Calculated properties

| Crystal | Symmetry | Case | Method | Remark | net magnetic moment μ [Bohr magnetons per atom] | experiment |
|---|---|---|---|---|---|---|
| orthorhombic AsHfPV | Imm2 | in the TaVAsP lattice | optB88-vdW | - | 0.10 | - |
| trigonal MoSSe3V | P3m1 | 3 GPa | PBE+D3(BJ) | - | 0.14 | - |
| tetragonal hafnium zirconium vanadium nitride (HfZr2VN4) | P4mm | +2% isotropic strain within the (001) plane | DFT-PBEsol | - | 0.21 | - |
| hexagonal niobium vanadium aluminum boride (Nb2V2AlB3) | P6_3/mmc | - | DFT-PBE | - | 0.00 | - |
| cubic intermetallic Tb3Al | Pm-3m | - | DFT-PBE | - | 4.46 | - |
| rhombohedral calcium manganese platinum oxide (CaMn3PtO6) | R-3c | - | PBE+U | - | 0.00 | - |
| tetragonal chromium nitride (CrN) | I4/mmm | -1.5% isotropic strain within the (001) plane | DFT (r2SCAN) | - | 0.00 | - |
| palmierite-type O8Sr3V2 | - | - | PBE+U | - | 0.00 | - |
| tetragonal barium manganese tantalum oxide (Ba2MnTaO6) | P4/mmm | - | revPBE | - | 0.40 | - |
| MnFePd3Ni3 | P-4m2 | +1% uniaxial strain along [110], other dimensions held | DFT-PBE | - | 1.21 | - |
| Fe6GaSn | P-6m2 | spins alternating (0001) planes | DFT-PBE | - | 0.03 | - |
| tetragonal intermetallic Hf9Fe8Ni3 | I4/m | - | DFT-PBE | - | 0.12 | - |
| rhombohedral lanthanum manganese oxide (LaMnO3) | R-3 | - | DFT-PBEsol | not the ground state | 0.20 | - |
| fcc Ni | - | - | DFT (LDA) | - | 0.61 | saturation moment per atom = 0.62 μB (fcc) |
| double perovskite Ba2CaO6Os | - | +0.5% isotropic strain within the (111) plane | WC | not the ground state | 0.16 | - |
| rhombohedral indium cobalt bismuth sulfide (InCo3BiS2) | R-3m | -3% isotropic strain within the (0001) plane | DFT-PBEsol | - | 0.11 | - |